zinc-blende aluminum phosphide [F-43m], +0.8% (110) biaxial strain by WC (remark: without LO-TO splitting) => highest phonon wavenumber at q = 0 (without LO–TO splitting) 430 cm⁻¹ [experiment: unstrained AlP (F-43m): zone-centre TO phonon 13.2 THz, or 440.3 cm⁻¹]
beryllium oxide [P4₂/mnm] by PET-OMAD-S (machine-learned potential) (remark: without LO-TO splitting) => highest phonon wavenumber at q = 0 (without LO–TO splitting) 963 cm⁻¹ [experiment: BeO (bromellite, P63mc): highest zone-centre phonon 1097 cm⁻¹ (Raman)]
ordered Hf₀.₇₅Zr₀.₂₅N [P-6m2] by r2SCAN (remark: without LO-TO splitting) => highest phonon wavenumber at q = 0 (without LO–TO splitting) 644 cm⁻¹
cadmium diarsenide [I4₁22], -1.6% (001) biaxial strain by PBEsol (remark: without LO-TO splitting) => highest phonon wavenumber at q = 0 (without LO–TO splitting) 255 cm⁻¹